PBEsol run on TiNbN2(001) (I41/amd), t_film = 8.6 Å finished: γ_surf = 1.50 J m⁻²
PBE run on Pb4SnSeTe4(100) (Imm2), t_film = 6.9 Å finished: γ_surf = 0.38 J m⁻²